Computed values

compound  functional  remark  thermochemical reaction threshold ΔE(0 K) [eV]
dissociation of an isolated HOCl molecule into ClO and H⁻ upon capture of a free electron  ωB97M-V//ωB97X-D3(BJ)  not checked against measurements  3.22